| Compound | Symmetry | Case | Theory | Remark | Result |
|---|---|---|---|---|---|
| MoCs2O2S2 | C2/c | -3.6% (001) biaxial strain, out-of-plane dimension fixed | DFT-r2SCAN | without LO-TO splitting | maximum zone-center phonon frequency (no LO-TO splitting) 893 cm^-1 |
| AlB6N4P3 | R3m | under biaxial strain of -1.5% in the (0001) plane | DFT-PBEsol | without LO-TO splitting | maximum zone-center phonon frequency (no LO-TO splitting) 1121 cm^-1 |
| Cd4SeSPo2 | I-4 | - | PET-MAD-S 1.6+D3(BJ) (machine-learned potential) | - | formation energy per atom -0.54 eV per atom |
| CuRh2ScB | P4/mmm | - | DFT-PBEsol | - | stiffness matrix element C33 343.4 GPa; stiffness matrix element C44 5.62 GPa; Poisson's ratio (Hill) 0.392 |
| BeNaSb | P-6m2 | - | DFT-r2SCAN | - | harmonic mean of the directional hole effective masses 0.411 mₑ |
| Al2InGa2As5 | Cm | +2.4% biaxial strain in the (010) plane | DFT-PBEsol | - | lowest q = 0 optical phonon frequency ν_opt (minus sign if imaginary) 52.81 cm^-1 |
| CuNb2CS2 | P3m1 | under biaxial strain of -1.5% in the (11-20) plane | DFT-r2SCAN | - | cell parameter a 3.334 Å; c-axis lattice parameter 8.869 Å; ρ_calc 6.245 g/cm³; mean NN distance 2.201 Å; shortest Cu–X distance (X in the first shell) 2.153 Å; first-shell Cu bond distance (max.) 2.279 Å |
| Sn2Cu4Ti3 | P-62m | - | MACE-MPA-0 (machine-learned potential) | - | G_VRH 43.68 GPa; Hill-averaged Young's modulus 116.3 GPa; stiffness matrix element C11 161.7 GPa; stiffness matrix element C12 84.88 GPa; stiffness matrix element C13 94.95 GPa; stiffness matrix element C33 161.2 GPa |
| Cr2CaAs2 | P-3m1 | - | MS-B86bl | not the ground state | D(E) averaged from about 0.2 eV below to about 0.2 eV above EF 0.277 states/eV per atom; spin polarization near the Fermi level 99.49 %; maximum local spin moment 3.792 μB |
| Ga3Al3P4As2 | Pmm2 | - | PET-MAD-S 1.6 (machine-learned potential) | - | K0 74 GPa |
| BiCd2NaKAs | Imm2 | - | PET-OMat-S (machine-learned potential) | - | G_VRH 7.87 GPa; Hill-averaged Young's modulus 20.54 GPa; max. Γ phonon freq. (computed cell) 154.9 cm^-1; formation energy referenced to the P4mm phases of KNaCd2Bi2 and KNaCd2As2 16.86 meV per atom; Poisson's ratio (Hill) 0.304; polycrystalline P-wave velocity 2.329 km/s |
| Ni2Co | I4/mmm | under biaxial strain of +1% in the (001) plane | DFT-PBEsol | - | atomic volume 10.5 A^3/atom |